SevenNet-l3i5+D3(BJ) (machine-learned potential) gives In2Ga4PAs5 (No. 25) (-1.2% uniaxial strain along [001]) a lowest q = 0 optical phonon frequency ν_opt (minus sign if imaginary) of 48.00 cm-1.
r2SCAN meta-GGA gives Ga5Sc3N8 (P3m1) an effective mass of electrons of 0.25 m0.
vdW-DF-cx gives Na4BaBi2 (No. 166) a GH of 13.96 GPa, an isotropic Young's modulus in the Voigt–Reuss–Hill (VRH) scheme of 34.26 GPa, an elastic stiffness c11 of 47.19 GPa, an elastic stiffness c12 of 11.45 GPa, an elastic stiffness c13 of 11.08 GPa and an elastic stiffness c33 of 30.69 GPa.
HSE06+D3 gives ordered In0.5Al0.5Cl3 (No. 5) a theoretical smallest direct gap of 5.417 eV.
EAM (force field) gives Ti4Fe (I4/m) (-0.8% biaxial strain in the (001) plane) a V/N of 16 Å^3/atom.
optB86b-vdW gives MnGaO3 (No. 194) (on the lattice of NiGaO3) a magnetic moment of 0.8 μB/atom.
HSE06 hybrid DFT predicts that CuAlCl4 (No. 82) has a highest Γ-point phonon frequency of the simulation cell of 503.7 cm-1.
GGA-PBEsol predicts that HfRh2Fe (P4/mmm) (remark: not the ground state) has an incompressibility of 196 GPa.
r2SCAN meta-GGA predicts that HfRuIrAl (No. 216) has an E_form of -1.0 eV/atom.
r2SCAN meta-GGA predicts that InGa2Al3P6 (No. 115) has a lowest q = 0 optical phonon frequency ν_opt (minus sign if imaginary) of 64.93 cm-1, a mean phonon thermal conductivity κph at a temperature of 300 K of 32.77 W/mK, a lattice thermal conductivity perpendicular to the c axis at room temperature of 38.98 W/mK, a κL along the c axis at room temperature of 20.35 W/mK and an isotopically pure lattice thermal conductivity κ_pure at room temperature, averaged over x, y and z of 33.30 W/mK.
rVV10 gives SrCaP (No. 10) a V/N of 38 Å^3/atom.
GGA-PBEsol gives BeZn3Te4 (No. 121) a V/N of 26 Å^3/atom.
GGA-PBEsol gives Sc2PS (No. 123) a transverse elastic wave velocity in the polycrystal of 4.515 km s⁻¹ and a θD from elastic constants of 572.6 K.
GGA-PBEsol predicts that ordered Hg0.2Zn0.8Te (No. 160) (+1.5% uniaxial strain along [1-100]) has a V/N of 29 Å^3/atom.
HSE06 hybrid DFT predicts that WV2C2 (No. 166) (on the lattice of TiV2C2) has an electronic density of states near the Fermi level (within about 0.2 eV) of 0.557 states/eV per atom.
N12 predicts that NaCaIrH6 (No. 216) has a V/N of 10 Å^3/atom.
WC gives TiNbGe (No. 139) (on the lattice of TiVGe) an electronic density of states near the Fermi level (within about 0.2 eV) of 0.470 states/eV per atom.
GGA-PBEsol gives BeHg2Zn2Te5 (No. 160) a θD from elastic constants of 186.7 K.
GGA-PBEsol gives Ti2Ru2C3 (No. 12) an incompressibility of 209 GPa.
SevenNet-l3i5 (machine-learned potential) predicts that In4GaAs5 (Imm2) has an E_form of -0.3 eV/atom.
GGA-PBEsol predicts that Ba2Rh2Si3Ge3 (No. 5) (-0.75% uniaxial strain along [001]) has an electronic density of states near the Fermi level (within about 0.2 eV) of 0.407 states/eV per atom, an elastic strain energy of 0.445 meV/atom and a uniaxial stress (tension positive) of -0.932 GPa.
HSE06 hybrid DFT gives MgHf2Au3 (P4/mmm) a theoretical bandgap energy of 0.0 eV.
vdW-DF-cx predicts that SiSe2 (No. 164) (on the lattice of SiS2) has a lowest q = 0 optical phonon frequency ν_opt (minus sign if imaginary) of 141.9 cm-1.
r2SCAN meta-GGA gives RbAgBr2 (No. 129) (on the lattice of CsAgBr2) (remark: without LO-TO splitting) a highest phonon wavenumber at q = 0 (without LO–TO splitting) of 152 cm-1.